DFT results

Calculations on O loss from CH3O* to give CH3* and O* on the N-terminated (10-11) facet of epsilon-TaN with harmonic transition-state theory on rev-vdW-DF2 (remark: this method missed its lab check on barriers) yield a log10 of the forward rate constant in s⁻¹ at 200 °C of 0.4, a log10 of the forward rate constant in s⁻¹ at 300 °C of 2.6, a log10 of the forward rate constant in s⁻¹ at 400 °C of 4.2 and a log10 kb (s⁻¹ per site, unit coverages) at 300 °C of -11.1.